At the r²SCAN+U level, CuCoMnF6 [Pc] shows a volume of 11.1 Å³/atom.
At the DFT (r2SCAN) level, tetragonal aluminum antimonate [No. 109] shows a bulk modulus of 222 GPa.